Computed values

Formula	Space group	System	Functional	Result
CdHgS2	Pna2_1, No. 33	selenium incorporated on the sulfur sublattice (SeS) (site 2 of 2), 1 in every 16 substituted	r2SCAN	cell length a 7.258 angstrom; b-axis lattice constant 8.370 angstrom; unit cell dimension c 6.828 angstrom; mean distance between the dopant and its 4 nearest neighbours 2.650 angstrom; relative change in mean atomic volume 0.809 %
SrPt2CuGa	I-4m2	(100) surface, 4.2 Å film	HSE06	density of states within about 0.2 eV of the Fermi energy 0.311 states/eV per atom